First-principles data

## C at the Σ9 (221)[1-10] symmetric tilt grain boundary in fcc Cu, 1.3 solute atoms per nm²
RPBE results
remark: the same calculation in r2SCAN missed its lab check
segregation energy from its most stable site in bulk Cu (negative if bound) (most stable site): -0.42 eV